Simulation summary

Within r2SCAN+rVV10//rev-vdW-DF2, cyclo[CCHCHCHCH] adsorbed on Cu(111) (remark: the same calculation in rev-vdW-DF2 missed its lab check) is found to have a formation energy ΔEf with respect to gaseous CH4 and H2 of 7.01 eV.
Within PBEsol ΔSCF on r2SCAN+rVV10 geometries, a C atom (in C4H10Ga; bonded to 2 H, C and Ga; one of 2 alike) of reacted GaEt3 (split into C4H10Ga (on Co) and C2H5 (on Co)) on clean Co(0001) surface (adsorbed at a surface density of 1.19 × 10¹⁴ per cm²) (remark: not checked against measurements; other products may be lower) is found to have a core-level C 1s binding-energy shift (relative to C bonded to 2 H, C and Ga in gaseous GaEt3, after adding the adsorbate-free surface's work function) of -1.22 eV.
Within DLPNO-CCSD(T)/CBS//B3LYP-D4 plus ωB97M-V/SMD solvation, the aqueous oxidation of the Si-Si bond of SiH2-SiH2 in the ring SiH2(SiH2)3 (a cluster model of amorphous silicon) by HO2⁻ (reactants plus 3 explicit H2O, etchant conc. 1 M, multistep oxidative route) (remark: this method missed its lab check) is found to have a Gibbs energy change ΔG for forming the prereaction complex from the separated reactants at 25 °C of 21.7 kJ mol⁻¹, a Gibbs energy of activation Δ‡G for TS1 measured from the isolated reactants (formation of the Si-O bond, 25 °C) of 28.4 kJ mol⁻¹, a free energy of INT1 (bond still intact) relative to isolated reactants at 25 °C of 6.1 kJ mol⁻¹, a G_rel of the second TS (Si–Si bond rupture, 25 °C, zero at the isolated reactants) of 14.7 kJ mol⁻¹, a G(INT2) − G(separated reactants) at 25 °C (bond cleaved, no new bond in its place) of -4.4 kJ mol⁻¹ and a Gibbs energy of the third transition state relative to the separated reactants (Si-O forms and O-O breaks, 25 °C) of 23.0 kJ/mol.
Within PBEsol + transition-state theory with r2SCAN vibrations, the palladium silicide Pd2Si (P-62m, #189) (off-stoichiometric, +0.2 at.% Si) (remark: the same calculation in r2SCAN missed its lab check on diffusion in compounds; the vibrations may not be converged with the k-points; the crystal distorts easily, so it may depend on the cell; may be far off, as the crystal is nearly unstable; a lower path may exist) is found to have a log₁₀ of the c-axis Si diffusivity for net mass transport (not the tracer diffusivity) in cm²/s at 100 °C of -5.6, a log₁₀ of the c-axis Si diffusivity for net mass transport (not the tracer diffusivity) in cm²/s at 300 °C of -5.6 and a log₁₀ of the c-axis Si diffusivity for net mass transport (not the tracer diffusivity) in cm²/s at 400 °C of -5.6.
Within ωB97M-V//ωB97X-D3(BJ), the gas-phase conversion of SiH2Cl2 to SiHCl2N(CH3)2 via protonolysis by HN(CH3)2 with release of H2 (remark: this method missed its lab check on activation energies) is found to have an activation enthalpy at 298 K relative to the separated reactants on the singlet surface of 111.6 kJ mol⁻¹.
Vacancy-assisted gold migration in tantalum silicide TaSi2 (P6222, #180) (substitutional on the Si site, paired with V_Si) was studied in RPBE on r2SCAN geometries (remark: the same calculation in r2SCAN missed its lab check), where its diffusion activation energy at constant vacancy concentration equals 0.77 eV.
The Rh_W defect in 2H-WSe2 (P63/mmc, #194) was studied in DD-RSH-CAM (remark: a charge may not be stable), where its lowest charge state that is stable equals -2 e.
Within r2SCAN, oxygen vacancy (V_O) in amorphous indium gallium zinc oxide with In:Ga:Zn = 1:3:2 (N = 168 atoms, sample 1, EF − E_CBM = 0, with respect to ½O2) (remark: a learned potential made the glass; not checked against measurements; corrected for the glass's own relaxation) is found to have a formation energy at the most stable site in charge state +2 of 2.44 eV.
Diffusion of interstitial carbon in TiAl intermetallic (P4/mmm, #123) (at the highest-energy saddle point for 3D diffusion, C coordinated by 3 Al and 3 Ti) was studied in r2SCAN (remark: run without spin, though r2SCAN would give the crystal moments), where its lower C vibrational frequency ħω normal to the jump path in a rigid host lattice equals 39 meV and its ħω of C (stiffer of two modes perpendicular to the path, fixed host) equals 108 meV.
Within r2SCAN-D4/SMD//B3LYP-D4, the aqueous reaction Si(CH3)3(OSi(OH)3) + H2SO4 → Si(CH3)3(OS(O)2(OH)) + Si(OH)4 (in pure water, 1 M undissociated molecules, continuum solvation only) (remark: checked against only a few measurements) is found to have a Gibbs free energy of reaction at 25 °C of -3.8 kJ mol⁻¹.
Within optB88-vdW//r2SCAN+rVV10, the reaction C3H7ClSi* → C3H7* + ClSi* at a full inhibitor layer of trichloro(propyl)silane (bound by Si(nPr)Cl3 → SiC3H7Cl* + 2 Cl*; 1.3 per nm²) on bare Ru(0001) (1.57 nm² cell) (remark: r2SCAN+rVV10 missed its lab check on layers' densities and losses; the products may lie far above their lowest places) is found to have an E_rxn, adsorbed final state of 0.35 eV.
Within r2SCAN, one impact of a neutral 5 eV O atom on bare monoclinic HfO2(-111) (incident along the normal, on a line that passes 0.80 Å from O 1.2 Å below the top and 1.59 Å from Hf 1.2 Å below the top, slab at 0 K, at the moment of the greatest force on the projectile) (remark: not checked against measurements; one trajectory, not a mean) is found to have a potential energy relative to the slab at rest and the projectile at infinity of 2.69 eV.
Within B2GP-PLYP-D3(BJ)//ωB97X-D3(BJ), the gas-phase dissociative ionization e⁻ + AlMe(iPr) → AlMe⁺ + iPr + 2 e⁻ (remark: not checked against measurements) is found to have a 0 K thermochemical threshold energy of 9.09 eV.
An O atom (bonded to 2 In and 1 Zn; 3.09 Å from the defect) at interstitial H (charge -1; as H on metal; nearest metals Ga at 1.6 Å, Zn at 2.4 Å, In at 2.7 Å, In at 3.3 Å and In at 3.3 Å) in amorphous In-Ga-Zn oxide (In:Ga:Zn = 2:1:1) was studied in LAK on r2SCAN geometries (remark: such values missed their lab check; a learned potential made the glass; usually not the lowest form at this charge), where its C_Q (e²qQ/h) of ¹⁷O equals 4.99 MHz.
Within binary-encounter-Bethe (BEB) theory on Hartree-Fock orbitals with an ωB97M-V threshold, gaseous InCl3(NMe3) (name: trichloro(trimethylamine)indium) (remark: not checked against measurements) is found to have a total EI cross section (12 eV) of 0.455 Å², a total EI cross section (15 eV) of 2.83 Å², a total EI cross section (20 eV) of 7.79 Å², a total EI cross section (30 eV) of 14.9 Å², a total EI cross section (50 eV) of 21.2 Å² and a total EI cross section (70 eV) of 22.6 Å².
Within r2SCAN+rVV10, wurtzite-structure AlN with 33.3% of its cation sites occupied by Gd ((0001)-oriented film at 0% biaxial strain, single Al32Gd16N48 special quasirandom structure) is found to have a Bader charge of Al (average) of 2.48 e, a Bader charge of Gd (average) of 1.85 e and a Bader charge of N (average) of -2.27 e.
wurtzite GaN with Ca on 16.7% of the cation sites and Hf on 16.7% of the cation sites ((0001) film at 0% biaxial strain, one quasi-random Ga32Ca8Hf8N48 cell, single domain) was studied in LDA (remark: not checked against measurements), where its elastic stiffness coefficient c11 (Voigt notation) equals 251 GPa, its elastic stiffness coefficient c12 (Voigt notation) equals 130 GPa, its elastic stiffness coefficient c13 (Voigt notation) equals 118 GPa, its elastic stiffness coefficient c33 (Voigt notation) equals 221 GPa and its elastic stiffness coefficient c44 (Voigt notation) equals 65 GPa.
Within r2SCAN + Boltzmann transport with electron-phonon scattering, γ2′-CdAu (b is the shortest and c the longest lattice vector) (remark: this method missed its lab check on Hall coefficients for a constant mean free path) is found to have a 295 K ordinary Hall coeff. (low field, B along a, − for electrons, + for holes) of -0.135 ×10⁻¹⁰ m³/C, an ordinary Hall effect (OHE) coefficient in a weak b-axis magnetic field at 295 K (negative for electrons) of -0.253 ×10⁻¹⁰ m³/C, an ordinary Hall resistivity per unit field ρH/B at 295 K for weak B along c (negative for electron-like conduction) of 0.035 ×10⁻¹⁰ m³/C, a 295 K ordinary Hall coeff. (low field, avg. over directions, − for electrons, + for holes) of -0.118 ×10⁻¹⁰ m³/C and a phonon-limited Hall mobility at 295 K from direction-averaged transport coefficients of 1.5 cm² V⁻¹ s⁻¹.
The Y_Si defect in alpha-quartz SiO2 (in the q = -1 charge state) was studied in r2SCAN (remark: such values missed their lab check), where its O 1s ΔBE (initial state, defective minus perfect crystal, 4-atom average at 2.1 Å from the defect center) equals -2.42 eV, its oxygen 1s initial-state core-level shift (CLS) in binding energy with respect to the pristine crystal, for the one atom with the lower value among 2 inequivalent types 3.4 Å from the center of the defect equals -0.77 eV, its initial-state O 1s core-level binding energy shift relative to the pristine crystal for an atom 3.4 Å from the defect center (higher value of 2 inequivalent site types at that distance) equals -0.56 eV, its defect-induced change in the 1s binding energy of one oxygen atom 3.5 Å from the center of the defect (initial-state model, relative to the perfect crystal) equals -0.56 eV, its initial-state ΔEB(O 1s) w.r.t. perfect crystal (avg. of 2 atoms at r = 3.6 Å from defect center, lower-valued of 2 site types at this r) equals -0.88 eV and its initial-state O 1s core-level binding energy shift relative to the pristine crystal for an atom 3.6 Å from the defect center (higher value of 2 inequivalent site types at that distance) equals -0.80 eV.
the dissociative attachment process e + CoFCl2 → F⁻ + CoCl2 in the gas phase was studied in r2SCAN-D4//ωB97X-D3(BJ) (remark: not checked against measurements), where its 0 K thermochemical threshold energy equals 0.19 eV.
Within r2SCAN+rVV10//rev-vdW-DF2, NH2(ads) → NH(ads) + H(ads) on NiSi(010) (Ni/Si termination, b < a < c) (remark: the same calculation in rev-vdW-DF2 missed its lab check) is found to have an ETS − EIS, with the adsorbed reactant as initial state of 1.17 eV.
Interstitial C in Al3Sc (Pm-3m) was studied in RPBE + defect scattering theory (remark: not checked against measurements), where its dρ_0/dc (c → 0) equals 14.5 μΩ cm per at.%.
The etch step (*Si)3Si• + CCl4(g) → (*Si)3SiCl + CCl3(g) (the dangling bond taking Cl from CCl4) on Si(111) with one F on each top Si atom (lateral cell area of 1.15 nm²) was studied in r2SCAN+rVV10 (remark: not checked against measurements), where its adsorption energy before reaction (negative if bound) equals -0.47 eV, its reaction energy from the separated reactants to the separated products equals -1.39 eV, its reaction energy from the separated reactants to the adsorbed products, before desorption equals -1.65 eV and its product desorption energy equals 0.27 eV.
the product complex of the gas-phase silylation Ni(CH2CHCH2)Cp + SiH4 → Ni(SiH3)Cp + CH3CHCH2 (singlet) was studied in ωB97X-D3(BJ), where its H–C distance (bond formed in the reaction) equals 1.10 angstrom and its Mayer bond index of the H-C bond that the reaction creates equals 0.96.
The reaction C2H4(g) → C2H4* (addition to dangling bonds; one C atom bonds to the bare site) at a bare C atom on otherwise H-covered diamond(001)-2×1 (a neighbouring C bears H, 1.01 nm² cell) was studied in RPBE//r2SCAN+rVV10 (remark: r2SCAN+rVV10 missed its lab check on barriers), where its Ea from the adsorbed state equals 0.35 eV, its apparent barrier referenced to separated reactants equals 0.50 eV, its reverse barrier equals 0.75 eV and its overall barrier height, largest energy difference between any state and a later, higher one equals 0.50 eV.
An O atom (bonded to 2 In and 2 Ga at 1.86 to 2.45 Å) in amorphous 3:2:1 indium-gallium-zinc oxide (defect-free, melt-quenched sample 1) was studied in r2SCAN (remark: such values missed their lab check; a learned potential made the glass), where its C_Q (e²qQ/h) of ¹⁷O equals -2.79 MHz and its asymmetry parameter η of the electric field gradient tensor equals 0.55.
Within r2SCAN+rVV10, ZrO2:Ge (polar orthorhombic, Pca2_1) with Ge on 3.12% of cation sites and 3.12% of O sites vacant, the vacancies uncompensated (stress-free, Zr31GeO62 SQS supercell, one configuration) is found to have a Bader charge of Ge (average) of 0.37 e, a Bader charge of Zr (average) of 2.68 e and a Bader charge of O (average) of -1.34 e.
The As_N defect in wurtzite AlN (P63mc, #186) (isotropic average, with 1e20 neutral defects per cm³) was studied in HSE06 (partly with r2SCAN force constants) + T-matrix and Boltzmann transport (remark: the same calculation in r2SCAN missed its lab check), where its κ_lat at 300 K with boundary scattering (L = 20 nm) equals 27.5 W/m·K, its κ_lat at 300 K with boundary scattering (L = 100 nm) equals 54.4 W/m·K and its κ_lat at 300 K with boundary scattering (L = 1000 nm) equals 84.3 W/m·K.
A Ga atom (bonded to 3 Br) of gaseous gallium tribromide (GaBr3) (free gas-phase molecule) was studied in RPBE ΔSCF on r2SCAN+rVV10 geometries (remark: its lab check passed, but lacked some of these elements; its calibration, in a metal, may not carry over), where its Ga 2p3/2 core-electron binding energy (CEBE) relative to vacuum after calibration to a single measured line equals 1125.43 eV.
Within r2SCAN+rVV10, the reaction Zn* + pyridine(g) → Zn(py)* (py = pyridine) at a top Zn atom (originally bonded to 4 Cl) on delta-ZnCl2 (100) (lateral cell area of 1.82 nm²) (remark: not checked against measurements) is found to have a ΔE_uptake of the ligand of -0.87 eV.
gaseous Ru(C2Me2)(CO)4 (name: (2-butyne)tetracarbonylruthenium) was studied in binary-encounter-Bethe (BEB) theory on Hartree-Fock orbitals with an ωB97M-V threshold (remark: not checked against measurements; Hartree-Fock's electronic state may differ from DFT's), where its Maxwellian-averaged ionization rate coefficient at an electron temperature of 2 eV equals 7.5e-16 m³/s, its Maxwellian-averaged ionization rate coefficient at an electron temperature of 3 eV equals 4.9e-15 m³/s, its Maxwellian-averaged ionization rate coefficient at an electron temperature of 5 eV equals 2.9e-14 m³/s and its Maxwellian-averaged ionization rate coefficient at an electron temperature of 10 eV equals 1.5e-13 m³/s.
the gas-phase reaction AlF3(NMe3) → AlF3 + NMe3 was studied in CCSD(T)//PBE0-D3(BJ), where its ΔH_diss(298 K) of the bond equals 191.2 kJ mol⁻¹.